We ran DFT-HSE06 on indium substituting for hafnium in HfO2 (Pca21, orthorhombic) (net spin 2 μB at charge +1 and 1 μB at charge 0) (remark: the same atoms are lower as another defect; from an extrapolated curve; such values missed their lab check) and found that its structural relaxation energy of the q = +1 state from the atomic positions of the q = 0 state is 1.01 eV and its Huang-Rhys parameter for charge state +1, from the relaxed geometry of charge state 0 is 31.

When W on Al's site in alpha-Al2O3 (R-3c) (net spin 2 μB at charge +1 and 3 μB at charge 0) is calculated with DFT-r2SCAN (remark: a lower state was found; such values missed their lab check), the structural relaxation energy of the q = +1 state from the atomic positions of the q = 0 state is 1.07 eV, the Huang-Rhys parameter for charge state +1, from the relaxed geometry of charge state 0 is 12, the effective vibrational quantum ħΩ at charge +1 along the generalized coordinate Q between charge states +1 and 0 is 84 meV, the structural relaxation energy of the q = 0 state from the atomic positions of the q = +1 state is 1.08 eV, the Huang-Rhys parameter for charge state 0, from the relaxed geometry of charge state +1 is 12 and the effective vibrational quantum ħΩ at charge 0 along the generalized coordinate Q between charge states +1 and 0 is 83 meV.

When a missing nitrogen atom in cubic BN (net spin 0 μB at charge +1 and 1 μB at charge 0) is calculated with HISS (remark: such values missed their lab check), the structural relaxation energy of the q = +1 state from the atomic positions of the q = 0 state is 1.16 eV, the Huang-Rhys parameter for charge state +1, from the relaxed geometry of charge state 0 is 13, the effective vibrational quantum ħΩ at charge +1 along the generalized coordinate Q between charge states +1 and 0 is 82 meV, the structural relaxation energy of the q = 0 state from the atomic positions of the q = +1 state is 0.73 eV, the Huang-Rhys parameter for charge state 0, from the relaxed geometry of charge state +1 is 9.2 and the effective vibrational quantum ħΩ at charge 0 along the generalized coordinate Q between charge states +1 and 0 is 70 meV.

We ran HISS on the complex formed by the fluorine interstitial and the hydrogen interstitial in GaN (net spin 0 μB at charge +2 and 1 μB at charge +1) (remark: the same atoms are lower as another defect; a lower electronic state was found; it has rearranged away from the named sites; from an extrapolated curve; such values missed their lab check) and found that its structural relaxation energy of the q = +1 state from the atomic positions of the q = +2 state is 4.78 eV.